We ran DFT-PBEsol on Cr2Ni3AuPd2 (space group Fmmm) and found that its alloy formation enthalpy from the P4/mmm parent compounds CrAu2Pd and CrNi2Pd is 57.63 meV per atom, its Poisson's ratio (Voigt–Reuss–Hill average) is 0.292, its longitudinal sound speed in the polycrystalline material is 5.382 km/s, its polycrystalline transverse sound velocity is 2.915 km/s and its Θ_D (elastic) is 413.0 K.